Computed values

Task: estimate the r2SCAN result for AgCoPtO$_{4}$ (110) (space group Imma, #74) (without spin polarization).
Answer: specific surface energy 1.42 J/m^2

Q: What does r²SCAN+rVV10 give for SnSbSe (space group P3m1, #156)?
A: The incompressibility is 36 GPa.

Q: What does r²SCAN, with independent particles give for LiCuFeSnS$_{4}$ (space group Pm, #6)?
A: The Im(ñ) of the film at 193 nm is 1.69 and the 193 nm refractive index (RI) of the film is 2.33.

Task: estimate the r2SCAN result for HgInSbTe (space group I2$_{1}$2$_{1}$2$_{1}$, #24).
Answer: heat of formation -0.23 eV atom⁻¹

Task: estimate the r2SCAN result for CsTi$_{2}$SbO$_{6}$ (space group P6$_{3}$, #173).
Answer: heat of formation -2.66 eV atom⁻¹

Q: What does r²SCAN+DMFT at 600 K with J = 0.3 eV and a fixed double counting, paramagnetic, with an assumed rate for phonons give for Heusler Ru$_{2}$MnGe (j: 0.3, double counting: fixed, bands: r2scan, kelvin: 600)?
A: The electrical resistivity ρ of the paramagnetic phase at 600 K from DMFT is 136 μΩ-cm.

Task: estimate the r²SCAN+rVV10 result for Po3Se4 (space group C2/c).
Answer: heat of formation 0.00 eV atom⁻¹

Q: What does r²SCAN+rVV10 give for CsFeAlH$_{6}$ (010) (space group C2/m, #12) (without spin polarization)?
A: The specific surface energy is 0.20 J/m^2.

Task: estimate the G0W0 with spin-orbit coupling result for Ra$_{4}$ZrTi$_{2}$SnO$_{12}$ (space group P6$_{3}$mc, #186).
Answer: theoretical energy gap 4.68 eV

Task: estimate the Boltzmann equation in the hybrid HSE06 result for ZnBe$_{2}$Te$_{3}$ (space group P3m1, #156) (temperature: 300).
Answer: mean phonon thermal conductivity at room temperature from Boltzmann transport with the HSE06 hybrid functional 22.46 W/m-K, lowest directional lattice thermal conductivity at room temperature from the Boltzmann transport equation with HSE06 16.98 W/m-K, κ$_{L}$ anisotropy (max/min) at room temperature from the HSE06 phonon BTE 1.48, avg. phonon linewidth/frequency (300 K, BTE, HSE06) 0.55 % and relative coherence contribution to the lattice thermal conductivity at room temperature (BTE, HSE06) 0.33 %

Task: estimate the rev-vdW-DF2 result for LuYSbS (space group R3m).
Answer: density 7.21 g/cc, decomposition energy (negative if stable) 49 meV atom⁻¹ and density of states at the Fermi energy 0.41 per eV per atom

Task: estimate the r²SCAN+U result for Mg$_{8}$Ni$_{3}$Mn$_{2}$O$_{13}$ (space group Cm, #8).
Answer: V/N 9.5 Å3/atom